DFT results

## C12H8N4O (Fdd2, #43)
r2SCAN+rVV10 results
effective mass of holes in the b direction: 9.2 mₑ
a-axis hole effective mass: 14 mₑ
hole mass parallel to the c-axis: 23 mₑ

## Ba4N2ICl (R-3m, #166)
r2SCAN+rVV10 results
effective mass of holes in the a–b plane: 1.8 mₑ
hole mass parallel to the c-axis: 3.8 mₑ

## CaSi2B2O8 (P-1, #2)
r²SCAN results
hole effective mass at 5° from [110]: 1.3 mₑ
hole effective mass at 5° from [1−10]: 3.1 mₑ

## Y2TeSeS (C2/m, #12)
r2SCAN+rVV10 results
hole effective mass m_h* at 15° from the (001) normal: 0.42 mₑ
effective mass of holes in the b direction: 1.4 mₑ
valence-band hole effective mass at an angle of 15° to a: 1.5 mₑ

## InBi3O7 (C2221, #20)
r²SCAN results
hole mass parallel to the c-axis: 2.1 mₑ
a-axis hole effective mass: 2.8 mₑ
effective mass of holes in the b direction: 5.7 mₑ

## C12H16O6 (P-1)
r2SCAN+rVV10 results
a-axis hole effective mass: 2.2 mₑ
hole effective mass at 20° from [01−1]: 43 mₑ

## Mg2CdP2 (P3m1)
r²SCAN results
effective mass of holes in the a–b plane: 1.4 mₑ
hole mass parallel to the c-axis: 0.18 mₑ

## Gd3O4Cl (Cmcm, #63)
r²SCAN results
effective mass of holes in the b direction: 2.5 mₑ
a-axis hole effective mass: 2.6 mₑ
hole mass parallel to the c-axis: 7.9 mₑ

## La3DyO6 (R-3)
r²SCAN results
effective mass of holes in the a–b plane: 6.3 mₑ
hole mass parallel to the c-axis: 14 mₑ

## PtY2Rb2O6 (C2/m, #12)
r²SCAN results
hole effective mass at 6° from [10−1]: 4.3 mₑ
effective mass of holes in the b direction: 7.4 mₑ
hole effective mass at 4° from [101]: 12 mₑ

## RbLaCuO3 (C2/m)
r²SCAN results
effective mass of holes in the b direction: 0.29 mₑ
a-axis hole effective mass: 13 mₑ

## KUSiO6H (P21, #4)
r²SCAN results
effective mass of holes in the b direction: 2.0 mₑ
hole effective mass m_h* at 5° from the (001) normal: 2.2 mₑ
valence-band hole effective mass at an angle of 5° to a: 3.8 mₑ

## K2Mo3As4O20 (C2/c)
r²SCAN results
hole eff. mass (6° from c): 12 mₑ
hole effective mass at 6° from the normal to the bc plane: 41 mₑ

## Al2Ca3N4 (Pnna, #52)
r²SCAN results
effective mass of holes in the b direction: 1.8 mₑ
hole mass parallel to the c-axis: 6.6 mₑ
a-axis hole effective mass: 16 mₑ

## CuSm2RbSe4 (Cmcm, #63)
r2SCAN+rVV10 results
a-axis hole effective mass: 0.39 mₑ
hole mass parallel to the c-axis: 1.2 mₑ
effective mass of holes in the b direction: 2.4 mₑ

## Cu2SiS3 (Cmc21, #36)
r²SCAN results
a-axis hole effective mass: 0.63 mₑ
effective mass of holes in the b direction: 0.89 mₑ
hole mass parallel to the c-axis: 1.2 mₑ

## VRbS3 (Cmc21, #36)
r2SCAN+rVV10 results
a-axis hole effective mass: 1.4 mₑ
effective mass of holes in the b direction: 1.7 mₑ
hole mass parallel to the c-axis: 4.7 mₑ

## NiMn2O4 (Imma)
r2SCAN+U results
a-axis hole effective mass: 2.6 mₑ
effective mass of holes in the b direction: 2.7 mₑ
hole mass parallel to the c-axis: 8.3 mₑ

## PbTlCsS2 (C2/m, #12)
r2SCAN+rVV10 results
effective mass of holes in the b direction: 0.55 mₑ
valence-band hole effective mass at an angle of 5° to a: 3.0 mₑ
hole effective mass m_h* at 5° from the (001) normal: 29 mₑ

## C6H5NO5S (P-1, #2)
r2SCAN+rVV10 results
hole effective mass m_h* at 6° from the (001) normal: 11 mₑ

## NaRb3Cs4H8 (R-3m, #166)
r2SCAN+rVV10 results
effective mass of holes in the a–b plane: 0.89 mₑ
hole mass parallel to the c-axis: 0.83 mₑ

## GdErO2Br2 (P4mm)
r2SCAN+rVV10 results
effective mass of holes in the a–b plane: 2.2 mₑ
hole mass parallel to the c-axis: 1.2 mₑ

## CoMnFeP3O12 (Pm, #6)
r2SCAN+U results
effective mass of holes in the b direction: 0.65 mₑ

## Ru2MnCsO8 (P-1, #2)
r²SCAN results
hole mass m_h at 2° off the b-axis: 1.1 mₑ
hole effective mass at 6° from the normal to the bc plane: 3.6 mₑ
effective mass of holes along c*: 16 mₑ